Calculations on lanthanum hafnium oxide (La4Hf3O12) [R-3] with MACE-MPA-0 (machine-learned potential) yield a bulk modulus of 146 GPa.
Calculations on ordered SnTe0.5Se0.5 [P4/mmm] with rev-vdW-DF2 yield a bulk modulus of 46 GPa.
With DFT-PBE, we obtain for hexagonal close-packed aluminium (started as hcp) a bulk modulus of 75 GPa. Experiment gives Al (Fm-3m) a bulk modulus of 70 GPa (approximate).
With DFT-PBEsol, we obtain for W2Nb3 intermetallic [Fmmm] a bulk modulus of 230 GPa.
With PET-OMat-S (machine-learned potential), we obtain for Mn6PtAl2 [P-62m] a bulk modulus of 51 GPa.
With vdW-DF, we obtain for chalcopyrite magnesium germanium diarsenide a bulk modulus of 44 GPa.
Calculations on chalcopyrite zinc silicon diarsenide with PET-OMAD-S (machine-learned potential) yield a bulk modulus of 71 GPa.
With SevenNet-0 (machine-learned potential), we obtain for Ti4TeO3 [P-6m2] a bulk modulus of 163 GPa.
Calculations on Ti2TaMoAl12 intermetallic [P4/mmm] with EAM (force field) (remark: doubtful: it relaxed to a cell whose proportions differ from the given one's by over 8%) yield a bulk modulus of 65 GPa.
With DFT-PBEsol, we obtain for copper scandium gallium oxide (Cu2ScGaO4) [P-3m1] a bulk modulus of 157 GPa.
With MACE-MPA-0 (machine-learned potential), we obtain for Ta2TiC2Si [I4mm] a bulk modulus of 193 GPa.
Calculations on ordered Si0.5Sn0.5 [R-3m] with GFN1-xTB (tight binding) yield a bulk modulus of 69 GPa.
Calculations on manganese indium boride (Mn2InB2) [Cmmm] with SevenNet-l3i5 (machine-learned potential) yield a bulk modulus of 160 GPa.
With DFT (r2SCAN), we obtain for copper indium scandium oxide (Cu2InScO4) [P-3m1] a bulk modulus of 145 GPa.
Calculations on Cd2Hg2SeTe3 [Pm] with SevenNet-0 (machine-learned potential) yield a bulk modulus of 36 GPa.
Calculations on C [Fd-3m] (at 1.5 GPa) with PET-OMAD-S (machine-learned potential) yield a bulk modulus of 430 GPa. When C (diamond, Fd-3m) at ambient pressure is measured, the bulk modulus is 444.8 GPa (single crystal, natural isotopic composition, 1.1% 13C, Brillouin scattering).
With PBE+D3(BJ), we obtain for copper indium iodide (CuInI4) [P2/m] a bulk modulus of 21 GPa.
With PET-OMAD-S+D3(BJ) (machine-learned potential), we obtain for Li2AsBiO6 [R3] a bulk modulus of 82 GPa.
Calculations on ordered Ta0.75Nb0.25C [Pmmm] with PET-OMAD-S (machine-learned potential) yield a bulk modulus of 299 GPa.
With DFT (LDA), we obtain for β-MoSi2 [P6222] a bulk modulus of 227 GPa. Experimentally, MoSi2 (tetragonal, I4/mmm) has a bulk modulus of 188.7 GPa (298 K, sample density 5.966 g/cm3, about 95% dense).
Calculations on hafnium niobium nitride (Hf3Nb5N8) [Fmm2] with MACE-MPA-0 (machine-learned potential) yield a bulk modulus of 326 GPa.
With GFN1-xTB (tight binding), we obtain for ordered Si0.5Ge0.5 [P63/mmc] a bulk modulus of 105 GPa.
Calculations on TaVN2 [P-6m2] with PET-OMAD-S (machine-learned potential) yield a bulk modulus of 311 GPa.
Calculations on L10 NiPt with DFT-PBEsol (remark: doubtful) yield a bulk modulus of 249 GPa.
With DFT-PBE, we obtain for MgSnN2 (magnesium tin nitride) [P3m1] a bulk modulus of 113 GPa.
With EAM (force field), we obtain for Mo6Cu7 [R-3m] a bulk modulus of 160 GPa.
Calculations on yttrium scandium gallium nitride (Y4Sc3GaN8) [P2/m] with PET-OMat-S (machine-learned potential) yield a bulk modulus of 164 GPa.
Calculations on Ta3B2Si [P-3m1] with PET-OMAD-S (machine-learned potential) yield a bulk modulus of 191 GPa.
With PET-OMat-S (machine-learned potential), we obtain for tin silicide (SnSi5) [I-4m2] a bulk modulus of 75 GPa.
Calculations on Mn2AuPdNi4 intermetallic [Pmmm] with MACE-MPA-0 (machine-learned potential) yield a bulk modulus of 162 GPa.
With DFT-PBEsol, we obtain for MoCo2Al [P4/mmm] (on the lattice of TiCo2Al) a bulk modulus of 244 GPa.
Calculations on antiperovskite Fe3NiN with DFT-PBEsol yield a bulk modulus of 155 GPa.